rhombohedral YSc3Al3N7 in R3m, #160, +3.6% biaxial strain in the (0001) plane by DFT (PBEsol) => calculated band gap 0.27 eV
trigonal Bi2TeSe in P3m1, #156, +2.25% biaxial strain in the (0001) plane, other dimensions held by PBE+D3(BJ) => mean distance to the nearest neighbour 3.044 Å, shortest distance from Bi to its first shell of neighbours 2.935 Å, longest distance from Bi to its first shell of neighbours 3.477 Å
orthorhombic Ga2PCl in Pmn21, #31 by DFT (PBE) (remark: doubtful: the gap is so narrow that the bands may be inverted) => hole mass (harmonic mean over directions) 0.600 m_e
W3MoO12 in I4mm, +1.5% biaxial strain in the (100) plane, other dimensions held by DFT (PBEsol) => calculated band gap 0.33 eV
BaCdPF in P4/nmm by DFT (r2SCAN) => volume 22.5 Å³ per atom
hexagonal TiSiC2 in P63mc, #186 by DFT (LDA) => volume 11.3 Å³ per atom
Pb2P2O7 in P21/c, +4.5% biaxial strain in the (001) plane, other dimensions held by DFT (PBEsol) => mean distance to the nearest neighbour 1.669 Å, shortest distance from P to its first shell of neighbours 1.517 Å, longest distance from P to its first shell of neighbours 1.600 Å
tetragonal CdSn3S4 in P4mm, #99 by DFT (PBEsol) (remark: doubtful) => density of states within about 0.2 eV of the Fermi level 0.114 states/eV per atom